Calculated properties

crystal & symmetry & case & lab value & theory & compression modulus [GPa] \\
\hline
Sc8Si2N2Se3S & C2/m & - & - & PET-OMAD-S (machine-learned potential) & 101 \\
CdTe & P6422 & - & CdTe (zincblende, F-43m): bulk modulus 42 GPa & Stillinger-Weber (force field) & 45 \\
NbTa2Ge2Si4 & Fmm2 & - & - & DFT-PBEsol & 179 \\
SiGe & I-4 & in the unit cell of SiSn & - & PET-OMAD-S (machine-learned potential) & 23 \\
Pd5Mg & C2/m & - & - & EAM (force field) & 156 \\
Rb2PbCl4 & C2/m & - & - & DFT-PBEsol & 13 \\
Mg2TiCd & P4/mmm & - & - & DFT-r2SCAN & 67 \\
CaCoRuGe2 & C2 & - & - & SevenNet-0 (machine-learned potential) & 94 \\